Simulation summary

Within DFT (r2SCAN), Cl substituting for Al at the coincidence interface of Al3Sc(111) with N-terminated wurtzite AlN(000-1) (most stable site, one solute atom per 1.16 nm², matched at 4:13 surface cells, rotated by 13.9°, AlN strained by 3.2% and 3.2%) (remark: an idealized interface, with no sites tried inside the AlN) is found to have a shortest Cl-Al distance from the solute of 2.40 angstrom, a shortest Cl-Sc distance from the solute of 2.53 angstrom, a shortest Cl-N distance from the solute of 2.87 angstrom, a Cl solute charge from Bader analysis of -0.94 e and a V_Vor(Cl solute) of 21.1 Å3.